Calculated properties

| Crystal | Space group | System | Method | Remark | Result |
|---|---|---|---|---|---|
| wurtzite AlN | - | ($\mathrm{H_{i}}$ + $\mathrm{Mg_{Al}}$) complex, charge +1, spin 1/2, about Cs symmetry, nucleus: N with 3 Al at 1.85 to 1.88 Å and 1 Mg at 1.98 Å, 3.29 Å from the atom with the most spin, mean of 2 alike | hybrid DFT (HSE06) | - | isotropic hyperfine parameter A$_{iso}$ of ¹⁴N 2.52 MHz; dipolar hyperfine coupling T of ¹⁴N (A∥ = A$_{iso}$ + 2T) 3.22 MHz; ¹⁴N quadrupole coupling constant e²qQ/h 0.51 MHz; EFG asymmetry parameter η 0.77; atomic spin population (Voronoi partitioning) 0.060 electrons; s-orbital spin population in the atom's PAW sphere 0.002 electrons |
| BN | F-43m, no. 216 | ($\mathrm{Mg_{B}}$ + $\mathrm{C_{N}}$) complex, charge -1, spin 1/2, about C3v symmetry, nucleus: N with 4 B at 1.55 to 1.58 Å, 2.6 Å from the atom with the most spin, mean of 6 alike | r2SCAN on HSE06 geometries | in a test radical the isotropic part was over 25% off the all-electron value | isotropic hyperfine parameter A$_{iso}$ of ¹⁴N 1.06 MHz; dipolar hyperfine coupling T of ¹⁴N (A∥ = A$_{iso}$ + 2T) 0.42 MHz |
| wurtzite GaN | P63mc | Li on Ga's site next to Si on Ga's site, charge 0, spin 1/2, about Cs symmetry, nucleus: N with 4 Ga at 1.95 Å, 3.0 Å from the atom with the most spin | r2SCAN on HSE06 geometries | in a test radical the isotropic part was over 25% off the all-electron value | isotropic hyperfine parameter A$_{iso}$ of ¹⁴N 4.54 MHz; dipolar hyperfine coupling T of ¹⁴N (A∥ = A$_{iso}$ + 2T) 2.80 MHz |